Calculated properties

[LAK on r²SCAN geometries] amorphous InGaZnO4, O atom (bonded to 2 In, 1 Ga and 1 Zn; 3.07 Å from the defect) at interstitial H (charge -1; as H on metal; nearest metals Ga at 1.6 Å, Zn at 1.8 Å, Zn at 2.9 Å, Ga at 3.1 Å and Zn at 3.5 Å) (remark: such values missed their lab check; a learned potential made the glass; usually not the lowest form at this charge; includes a lasting rearrangement of the glass): nuclear quadrupole coupling constant C_Q of ¹⁷O = -2.89 MHz